{"compound": "gas-phase dissociative electron attachment e⁻ + GeCl2(NEt2) → GeCl(NEt2)⁻ + Cl", "method": "r2SCAN-D4//ωB97X-D3(BJ)", "remark": "not checked against measurements", "0 K thermochemical threshold energy [eV]": 1.59}
{"compound": "gas-phase dissociative electron attachment e⁻ + TiCl(NMe2)2 → Ti(NMe2)2⁻ + Cl", "method": "B2GP-PLYP-D3(BJ)//ωB97X-D3(BJ)", "remark": "not checked against measurements; spin-contaminated", "0 K thermochemical threshold energy [eV]": 5.00}
{"compound": "gas-phase dissociative electron attachment e⁻ + TiCpCl3 → TiCl3 + Cp⁻", "method": "PBE0-D3(BJ)//ωB97X-D3(BJ)", "remark": "not checked against measurements", "0 K thermochemical threshold energy [eV]": 1.36}
{"compound": "gas-phase dissociative electron attachment e⁻ + AlH(OMe)2 → Al(OMe)2 + H⁻", "method": "CCSD(T)//ωB97X-D3(BJ)", "remark": "not checked against measurements", "0 K thermochemical threshold energy [eV]": 2.96}
{"compound": "the gas-phase dissociative electron attachment e⁻ + LaCl2(NMe2) → LaCl2⁻ + NMe2", "method": "PBE0-D3(BJ)//ωB97X-D3(BJ)", "remark": "not checked against measurements", "0 K thermochemical threshold energy [eV]": 2.48}
{"compound": "EI fragmentation BCl2(NH3) + e⁻ → [NH3]⁺ + BCl2 + 2e⁻ (gas phase)", "method": "PBE0-D3(BJ)//ωB97X-D3(BJ)", "remark": "not checked against measurements", "0 K thermochemical threshold energy [eV]": 11.19}
{"compound": "gas-phase ion-pair formation e⁻ + 1,3,5-C6H3F3 → C6H3F2⁺ (SMILES Fc1c[c]cc(F)c1) + F⁻ + e⁻", "system": "parent molecule: 1,3,5-trifluorobenzene", "method": "r2SCAN-D4//ωB97X-D3(BJ)", "remark": "not checked against measurements", "0 K thermochemical threshold energy [eV]": 10.94}
{"compound": "dissociative attachment process e + SnH2Cl → H⁻ + SnHCl in the gas phase", "method": "CCSD(T)//ωB97X-D3(BJ)", "remark": "not checked against measurements", "0 K thermochemical threshold energy [eV]": 0.83}
{"compound": "gas-phase dissociative electron attachment e⁻ + EtOH → CH2OH⁻ + CH3", "system": "parent molecule: ethanol", "method": "ωB97M-V//ωB97X-D3(BJ)", "remark": "not checked against measurements", "0 K thermochemical threshold energy [eV]": 3.90}
{"compound": "gas-phase ion-pair dissociation e⁻ + HOF → OF⁻ + H⁺ + e⁻", "method": "CCSD(T)//ωB97X-D3(BJ)", "remark": "not checked against measurements", "0 K thermochemical threshold energy [eV]": 15.57}
{"compound": "electron-attachment-induced fragmentation of vapor-phase CFBr3 into CBr3⁻ and neutral F", "method": "CCSD(T)//ωB97X-D3(BJ)", "remark": "not checked against measurements", "0 K thermochemical threshold energy [eV]": 2.02}
{"compound": "appearance of Cl⁺ from gaseous TiCl2(NH2) under electron impact (co-products: TiCl(NH2) + 2 e⁻)", "method": "ωB97M-V//ωB97X-D3(BJ)", "remark": "not checked against measurements", "0 K thermochemical threshold energy [eV]": 17.76}
{"compound": "S⁻ + MoF3⁺ ion-pair channel of gas-phase MoSF3 under electron impact", "method": "B2GP-PLYP-D3(BJ)//ωB97X-D3(BJ)", "remark": "not checked against measurements", "0 K thermochemical threshold energy [eV]": 11.52}
{"compound": "gas-phase dissociative ionization e⁻ + AsMe2(iPr) → AsMe(iPr)⁺ + CH3 + 2 e⁻", "method": "B2GP-PLYP-D3(BJ)//ωB97X-D3(BJ)", "remark": "not checked against measurements", "0 K thermochemical threshold energy [eV]": 10.09}
{"compound": "gas-phase ion-pair formation e⁻ + PGMEA → CH3CHOC(O)CH3⁺ + CH2OMe⁻ (rearranged) + e⁻", "system": "parent molecule: 1-methoxy-2-propyl acetate", "method": "r2SCAN-D4//ωB97X-D3(BJ)", "remark": "not checked against measurements", "0 K thermochemical threshold energy [eV]": 8.21}
{"compound": "the gas-phase ion-pair formation e⁻ + TiBr → Ti⁺ + Br⁻ + e⁻", "method": "CCSD(T)//ωB97X-D3(BJ)", "remark": "not checked against measurements", "0 K thermochemical threshold energy [eV]": 7.39}